DFT results

Compound, Space group, Method, Calculated band gap [eV]
AsNbO4, Pna21, PBEsol, 2.8